Compound & System & Theory & Remark & Binding energy (positive if bound) relative to 2 separate atoms of interstitial F 4.2 Å into the amorphous SiO2 (Fermi level at the VBM of GaN) [eV] & Binding energy (positive if bound) relative to 2 separate atoms of interstitial F 4.2 Å into the amorphous SiO2 (Fermi level at mid-gap of GaN) [eV] \\
\hline
V_O + 2F defect close to the interface of SiO₂ on the polar faces of GaN & 1.4 Å deep in a-SiO₂ on N-face GaN (0001̄), interface 2 & HSE06 & one site in one model; includes a wider rearrangement of the stack; not checked against measurements & 2.70 & 2.70 \\